amorphous HfO₂ surface with an OH density of 6.7 nm⁻², reaction Hf(NMe2)4 → HfC8H24N4(H)* (in which the surface's O-H bond parts, with what it took from the surface in brackets; Hf(NMe2)4 = tetrakis(dimethylamido)hafnium) at a full inhibitor layer of hexanethiol (bound by HexSH + OH* → C6H13S* + H2O; 4.2 per nm²), less one molecule per cell,, lateral cell area 1.19 nm², under 10 Pa of gas by transition-state theory on optB88-vdW//r2SCAN+rVV10 (remark: not checked against measurements; from a constrained structure, not a true saddle; one patch of a glass that a learned potential made; the reference layer relaxed to a lower form; the top may be a constrained point on the way into the layer; with estimated vibrations) => log10 of the rate constant of the reaction from the adsorbed state in s⁻¹ (250 °C) 7.6, log10 of the reverse rate constant in s⁻¹ (250 °C) 11.5
clean TiN(100) surface, reaction Si2Cl6 → SiCl3* + SiCl3* at a full inhibitor layer of butanethiol (bound by BuSH → C4H9S* + ½ H2; 5.6 per nm²), lateral cell area 1.78 nm², under 10 Pa of gas by transition-state theory on r2SCAN+rVV10 (remark: not checked against measurements; from a constrained structure, not a true saddle; the final products' energy is unknown; the inhibitors move aside, over an unknown barrier; the reference layer relaxed to a lower form; with estimated vibrations) => log10 of the net rate per site in s⁻¹, ignoring competing reactions (250 °C) -58.7, log10 of the net rate per site in s⁻¹, ignoring competing reactions (400 °C) -45.9, log10 of the net rate per site in s⁻¹, ignoring competing reactions (550 °C) -37.7
distorted bare cubic TaN(100) surface, reaction [C4H9O3P]H* + MoCl5 → [C4H9O3P]MoCl4* + HCl at a full inhibitor layer of butylphosphonic acid (bound by BuPO3H2 → PC4H10O3* + ½ H2; 5.2 per nm²), supercell area of 1.54 nm² by r2SCAN+rVV10 (remark: the ideal slab's distortion is peculiar to this cell) => Bader charge of the reacting O atom at the transition state -1.52 e, Bader charge of the reacting H atom at the transition state 0.40 e, Bader charge of the reacting Mo atom at the transition state 1.79 e, Bader charge of the reacting Cl atom at the transition state -0.35 e
bare W(110), reaction AlCl3 → AlCl2* + Cl* at a full inhibitor layer of aniline (bound by aniline → C6H6N* + ½ H2; 2.7 per nm²), 1.48 nm² cell, gas at 10 Pa by transition-state theory on optB88-vdW//r2SCAN+rVV10 (remark: not checked against measurements; the inhibitors move aside, over an unknown barrier; the product can fall back, so it assumes a further step that takes 1 s; with estimated vibrations) => log10 of the net rate per site in s⁻¹, ignoring competing reactions (150 °C) -9.8, log10 of the net rate per site in s⁻¹, ignoring competing reactions (250 °C) -8.0, log10 of the net rate per site in s⁻¹, ignoring competing reactions (350 °C) -6.8
Si-OH/Ge-H-terminated Si₀.₅Ge₀.₅(100), every dimer having OH on its Si and H on its Ge, on alternate sides of the row, reaction Ge-H* + Hf(NMe2)4 → Ge-Hf(NMe2)3* + HNMe2 (Hf(NMe2)4 = tetrakis(dimethylamido)hafnium), lateral cell area 1.22 nm², under 10 Pa of gas by transition-state theory on optB88-vdW//r2SCAN+rVV10 (remark: r2SCAN+rVV10 missed its lab check on sticking probabilities; one random arrangement of the alloy; with estimated vibrations) => log10 of the rate constant of the reaction from the adsorbed state in s⁻¹ (250 °C) 8.5
a-Al₂O₃ (F coverage: 7.2 nm⁻²), reaction Hf(MeCp)2Me(OMe) → Hf(MeCp)2(OMe)* + Me* (Hf(MeCp)2Me(OMe) = methoxo(methyl)bis(methylcyclopentadienyl)hafnium), supercell area of 2.22 nm² by HSE06-D3(BJ)//r2SCAN+rVV10 (remark: not checked against measurements; a structure isn't fully relaxed; one patch of a glass that a learned potential made; the slab has a lower form) => reaction energy (from the separated reactants to the adsorbed products) -1.48 eV
α-cristobalite SiO2(101) with 4.9 Si-H per nm², reaction Mo(PhEt)2 → Mo(PhEt)* + PhEt (Mo(PhEt)2 = bis(ethylbenzene)molybdenum), 1.63 nm² cell, gas at 10 Pa by transition-state theory on HSE06-D3(BJ)//r2SCAN+rVV10 (remark: r2SCAN+rVV10 missed its lab check on sticking probabilities; a lower path may exist; from a constrained structure, not a true saddle; with estimated vibrations) => Arrhenius activation energy of the reaction from the adsorbed state (250 °C) 2.52 eV, log10 of the rate constant of the reaction from the adsorbed state in s⁻¹ (250 °C) -10.4, log10 of the reaction probability per collision (250 °C) -22.2
Ru(0001) (clean surface), full inhibitor layer of (dimethylamino)dimethyl(octyl)silane (bound by SiMe2(nOct)(NMe2) → SiC12H28N* + ½ H2), 1.57 nm² slab cell, inhibitor loading 1.9 molecules/nm² by r2SCAN+rVV10 (remark: a molecule has in effect broken; other bonds change too) => diameter of the widest opening once the most weakly held molecule is removed 2.0 Å